{"compound": "monoclinic (P21/c) ZrO2 with Mg on 3.12% of the cation sites and compensating vacancies on 1.56% of the O sites", "system": "clamped to the polar phase's (001) plane at +3% biaxial strain, in its own lowest orientation, one quasi-random Zr31MgO63 cell", "method": "r2SCAN+rVV10", "remark": "not checked against measurements", "shortest edge of the pseudocubic cell [Å]": 5.112, "middle edge of the pseudocubic cell [Å]": 5.210, "longest edge of the pseudocubic cell [Å]": 5.419}
{"compound": "Si-doped antipolar orthorhombic Pbca Hf0.5Zr0.5O2 with 6.25% of the cation sites occupied by Si", "system": "-3% biaxial strain relative to the polar phase's (111) plane, lowest-energy orientation for this phase, one Hf15Zr15Si2O64 SQS cell", "method": "LDA", "remark": "not checked against measurements", "shortest edge of the pseudocubic cell [Å]": 4.902, "middle edge of the pseudocubic cell [Å]": 4.951, "longest edge of the pseudocubic cell [Å]": 5.123}
{"compound": "vacancy-compensated Ca-doped ZrO2 (monoclinic, P21/c) with 3.12% Ca on cation sites and 1.56% vacancies on O sites", "system": "+3% biaxial strain relative to the polar phase's (001) plane, lowest-energy orientation for this phase, one Zr31CaO63 SQS cell", "method": "LDA", "remark": "not checked against measurements", "shortest edge of the pseudocubic cell [Å]": 5.078, "middle edge of the pseudocubic cell [Å]": 5.171, "longest edge of the pseudocubic cell [Å]": 5.370}
{"compound": "monoclinic P21/c Hf0.5Zr0.5O2 co-doped with Ca (6.25%) and Nb (12.5%) on the cation sublattice", "system": "fully relaxed, single Hf13Zr13Nb4Ca2O64 SQS", "method": "r2SCAN+rVV10", "remark": "not checked against measurements", "shortest edge of the pseudocubic cell [Å]": 5.106, "middle edge of the pseudocubic cell [Å]": 5.207, "longest edge of the pseudocubic cell [Å]": 5.266}
{"compound": "HfO2 in the antipolar Pbca phase with Mo substituting on 6.25% of cation sites and cation vacancies on 3.12% of cation sites compensating the charge", "system": "fully relaxed, single Hf29Mo2O64 SQS", "method": "PBEsol", "remark": "not checked against measurements", "shortest edge of the pseudocubic cell [Å]": 4.973, "middle edge of the pseudocubic cell [Å]": 5.038, "longest edge of the pseudocubic cell [Å]": 5.206}
{"compound": "antipolar orthorhombic (Pbca) HfO2 with Sn on 3.12% of the cation sites", "system": "stress-free, one quasi-random Hf31SnO64 cell", "method": "PBEsol", "remark": "not checked against measurements", "shortest edge of the pseudocubic cell [Å]": 4.992, "middle edge of the pseudocubic cell [Å]": 5.047, "longest edge of the pseudocubic cell [Å]": 5.218}
{"compound": "monoclinic (P21/c) HfO2 with La on 12.5% of the cation sites and compensating vacancies on 3.12% of the O sites", "system": "clamped to the polar phase's (001) plane at -2% biaxial strain, in its own lowest orientation, one quasi-random Hf28La4O62 cell", "method": "r2SCAN+rVV10", "remark": "not checked against measurements", "shortest edge of the pseudocubic cell [Å]": 4.992, "middle edge of the pseudocubic cell [Å]": 5.163, "longest edge of the pseudocubic cell [Å]": 5.424}
{"compound": "barium-doped HfO2, antipolar orthorhombic phase (Pbca), 3.12% of cation sites doped, 1.56% of oxygen sites vacant as compensation", "system": "+3% biaxial strain relative to the polar phase's (001) plane, lowest-energy orientation for this phase, one Hf31BaO63 SQS cell", "method": "r2SCAN+rVV10", "remark": "not checked against measurements", "shortest edge of the pseudocubic cell [Å]": 4.890, "middle edge of the pseudocubic cell [Å]": 5.170, "longest edge of the pseudocubic cell [Å]": 5.410}
{"compound": "Pca2₁ HfO2 with 6.25% Ce on the cation sites", "system": "+1% biaxial strain relative to the polar phase's (111) plane, lowest-energy orientation for this phase, one Hf30Ce2O64 SQS cell", "method": "r2SCAN", "remark": "not checked against measurements", "shortest edge of the pseudocubic cell [Å]": 5.082, "middle edge of the pseudocubic cell [Å]": 5.108, "longest edge of the pseudocubic cell [Å]": 5.290}
{"compound": "vacancy-compensated Mg-doped HfO2 (monoclinic, P21/c) with 3.12% Mg on cation sites and 1.56% vacancies on O sites", "system": "-2% biaxial strain relative to the polar phase's (001) plane, lowest-energy orientation for this phase, one Hf31MgO63 SQS cell", "method": "r2SCAN+rVV10", "remark": "not checked against measurements", "shortest edge of the pseudocubic cell [Å]": 4.915, "middle edge of the pseudocubic cell [Å]": 5.118, "longest edge of the pseudocubic cell [Å]": 5.333}
{"compound": "Bi-doped tetragonal (P42/nmc) HfO2 with Bi on 6.25% of cation sites and compensating vacancies on 1.56% of O sites", "system": "fully relaxed, single Hf30Bi2O63 SQS", "method": "r2SCAN", "remark": "not checked against measurements; the tetragonal cell is distorted, and is tetragonal only on average", "shortest edge of the pseudocubic cell [Å]": 5.104, "middle edge of the pseudocubic cell [Å]": 5.112, "longest edge of the pseudocubic cell [Å]": 5.191}
{"compound": "monoclinic (P21/c) HfO2 with Nd on 6.25% of the cation sites and compensating vacancies on 1.56% of the O sites", "system": "clamped to the polar phase's (001) plane at -2% biaxial strain, in its own lowest orientation, one quasi-random Hf30Nd2O63 cell", "method": "r2SCAN", "remark": "not checked against measurements", "shortest edge of the pseudocubic cell [Å]": 4.953, "middle edge of the pseudocubic cell [Å]": 5.169, "longest edge of the pseudocubic cell [Å]": 5.377}
{"compound": "non-polar orthorhombic (Pbcn) HfO2 with Lu on 6.25% of the cation sites and Ta on 6.25% of the cation sites", "system": "stress-free, one quasi-random Hf28Lu2Ta2O64 cell", "method": "r2SCAN+rVV10", "remark": "not checked against measurements", "shortest edge of the pseudocubic cell [Å]": 4.904, "middle edge of the pseudocubic cell [Å]": 5.207, "longest edge of the pseudocubic cell [Å]": 5.719}
{"compound": "monoclinic P21/c HfO2 co-doped with Al (6.25%) and Nb (6.25%) on the cation sublattice", "system": "fully relaxed, single Hf28Al2Nb2O64 SQS", "method": "PBEsol", "remark": "not checked against measurements", "shortest edge of the pseudocubic cell [Å]": 5.069, "middle edge of the pseudocubic cell [Å]": 5.126, "longest edge of the pseudocubic cell [Å]": 5.270}
{"compound": "C-doped antipolar orthorhombic Pbca ZrO2 with 6.25% of the cation sites occupied by C", "system": "fully relaxed, single Zr30C2O64 SQS", "method": "r2SCAN", "remark": "not checked against measurements", "shortest edge of the pseudocubic cell [Å]": 5.063, "middle edge of the pseudocubic cell [Å]": 5.105, "longest edge of the pseudocubic cell [Å]": 5.259}
{"compound": "monoclinic (P21/c) Hf0.5Zr0.5O2 with Al on 6.25% of the cation sites, Ce on 3.12% of the cation sites and compensating vacancies on 1.56% of the O sites", "system": "stress-free, one quasi-random Zr15Hf14Al2CeO63 cell", "method": "HSE06", "remark": "not checked against measurements", "shortest edge of the pseudocubic cell [Å]": 5.137, "middle edge of the pseudocubic cell [Å]": 5.165, "longest edge of the pseudocubic cell [Å]": 5.299}